formula & symmetry & system & method & remark & result \\
\hline
HfTaNbWSi2 & #8 & - & r2SCAN+D3(BJ)-ATM & - & electronic DOS in a window of about ±0.4 eV centered on the Fermi energy 0.584 states/eV per atom; ΔE_mix vs. Fmm2 HfTa2WSi2 and Fmm2 HfNb2WSi2 -0.437 meV/atom \\
ZrV2Ga4 & #139 & (101) face, 12.0 Å film & HSE12s & doubtful: it includes the strain energy of another functional's geometry & surface energy 1.64 J/m2 \\
La5GdPtMg2 & Amm2 & - & PET-OMat-S (machine-learned potential) & - & average volume per atom 31.9 Å3/atom \\
ordered In0.5Ga0.5MnO3 & #146 & Ga_Mn[0] center (site 1 of 2), 40-atom cell & DFT (PBEsol) & - & net spin magnetisation per cell 28 μ_B; maximum site-projected spin moment 3.778 μ_B \\
SrLa2S2F4 & #139 & Ba_La center, 1 in 10 & r2SCAN meta-GGA & doubtful: the moment doesn't fit the electron count, so bands are partly filled on this k-mesh & net spin magnetisation per cell 0.555 μ_B; maximum site-projected spin moment 0.056 μ_B \\
NaCaClBr2 & #63 & (100) face, 4.1 Å film & HSEsol & - & electron affinity (EA) 2.49 eV \\
ordered VW0.5Mo0.5S4 & #156 & neutral vanadium self-interstitial, 36-atom cell & BEEF-vdW & - & electronic DOS in a window of about ±0.4 eV centered on the Fermi energy 0.420 states/eV per atom; spin polarization near E_F -7.06 %; net spin magnetisation per cell 4.559 μ_B; maximum site-projected spin moment 1.850 μ_B \\
ZrS2I2 & #12 & 2D sheet, 4 layers & rVV10 & - & cleavage energy E_cl 0.27 J/m2 \\